We ran DFT (PBEsol) on Co substituting for Al at the Σ3 (112)[1-10] symmetric tilt grain boundary in CsCl-type NiAl (1.24 solute atoms per nm²) (remark: not checked against measurements) and found that its most-stable-site segregation energy, bulk NiAl same-site reference, negative when bound is -0.38 eV.